We ran GGA-PBEsol on the close-packed A-step edge (square microfacet) on the (111) face of nickel disilicide (fluorite-type, no reconstruction, one-trilayer-high step from the (223) vicinal surface, 15.4 Å wide terraces with full Si-Ni-Si termination, edge termination ranked third in stability by PBEsol at the midpoint of the chemical potential range, minimum coordination number 4 (on Ni), Si-deficient by 1 atom per period with respect to the crystal and its terraces) (remark: the same calculation in r2SCAN+rVV10 missed its lab check) and found that its formation energy per step period at the center of the chemical potential range bounded by the pure elements is 1063 meV, its step energy per unit length at chemical potentials midway between the pure-element limits is 278.9 meV/Å, its nickel-rich step-edge formation energy per repeat (μ_Ni at its pure-element value) is 725 meV and its silicon-rich step-edge formation energy per repeat (μ_Si at its pure-element value) is 1401 meV.
We ran r2SCAN+rVV10 on rescaled PBEsol geometries on the surface step with line direction [1-10] on the (110) plane of cubic ruthenium aluminide (space group Pm-3m) (stepped (2 2 -1) surface, terraces 6.0 Å across, non-reconstructed one-layer step, edge termination of second-lowest PBEsol formation energy with chemical potentials halfway between their limits, most undercoordinated atom Ru (7 neighbors), depleted in Al by 0.5 atoms per repeat length relative to bulk and terraces) (remark: this method missed its lab check; run without spin, though a magnetic state lies lower) and found that its formation energy per step period at the center of the chemical potential range bounded by the pure elements is 1706 meV, its step energy per unit length at chemical potentials midway between the pure-element limits is 404.8 meV/Å, its ruthenium-rich step-edge formation energy per repeat (μ_Ru at its pure-element value) is 1356 meV and its aluminum-rich step-edge formation energy per repeat (μ_Al at its pure-element value) is 2057 meV.